DFT results

ordered RbVBr2.5Cl0.5 (space group Amm2) was studied in HISS (remark: not the ground state), where its atomic volume equals 31.1 Å³ per atom.
Within r2SCAN+rVV10+SOC, TlInBi2S4 (space group R-3m) (superlattice with a 1 + 1 repeat) is found to have an atomic volume of 25.5 Å³ per atom.
ordered AgAlSTe0.5Se0.5 (space group P1) was studied in PET-OMAD-S (machine-learned potential) (remark: without LO-TO splitting), where its highest optical phonon frequency at Γ equals 415 cm-1.
Within r2SCAN+rVV10, Cs2Mg2SbBi (space group P4mm) is found to have an effective mass of electrons of 0.30 m_0.
Within r2SCAN+rVV10, SrMgAsI (space group R-3m) is found to have a calculated lowest direct band-gap energy E_dir of 2.645 eV.
AgAl3As2Se2 (space group P-4m2) was studied in PBEsol, where its elastic modulus C13 equals 53.93 GPa, its elastic modulus C33 equals 92.72 GPa, its elastic modulus C44 equals 29.12 GPa, its Poisson's ratio (Hill) equals 0.328, its longitudinal acoustic velocity (polycrystalline average) equals 4.791 km/s and its polycrystalline transverse sound velocity equals 2.421 km/s.
AlIn3SnO8 (space group Cm) was studied in r2SCAN, where its εs equals 9.6.
ordered In2STe1.5Se0.5 (space group P1) (ε_biax = -1% in the (010) plane) was studied in PBEsol, where its strain energy per atom equals 0.752 meV/atom and its ⟨σ∥⟩ (tension positive) equals -0.370 GPa.
Ti2TaAl3 (space group P2/m) was studied in MACE-MPA-0 (machine-learned potential) (remark: without LO-TO splitting), where its highest optical phonon frequency at Γ equals 297 cm-1.
As measured, unstrained HfSiO4 (amorphous) has a band gap of 6.0 eV. Within B3PW91, HfSiO4 (space group I41/amd) (+0.5% uniaxial strain along [001]) is found to have a calculated Eg of 7.45 eV.
In the lab, Ti3Pt (Pm-3n) shows a = 5.024 Å (A15). Within r2SCAN, A15 Ti3Pt is found to have a cell parameter a of 5.022 Å, a mass density of 8.878 g/cm^3 and a mean NN distance of 2.585 Å.
Within r2SCAN, ordered SnS0.25Se0.25Te0.5 (space group R3m) is found to have a mass density of 5.915 g/cm^3, a mean NN distance of 2.946 Å, a cell parameter a of 4.333 Å, a c-axis lattice parameter of 43.57 Å and an average Sn-site bond length (6 nearest neighbors) of 3.101 Å.
MgPdInSn (space group P3m1) was studied in LDA, where its density of states N(E) averaged over approximately EF ± 0.2 eV equals 0.364 states/eV per atom and its mean Fermi speed equals 8.153 10⁵ m/s.
ordered Sr0.5Ca0.5Cd (space group Fm-3m) was studied in r2SCAN+SOC, where its calculated Eg equals 0.00 eV.
Sc3Pd2Ni (space group P4/mmm) (ε = -3% along [110], all other strain components zero) was studied in PBEsol (remark: doubtful), where its strain energy per atom equals 8.562 meV/atom.
Y3Hg2Ga (space group P4/mmm) (in the Y3Au2Ga lattice) was studied in r2SCAN, where its calculated Eg equals 0.00 eV.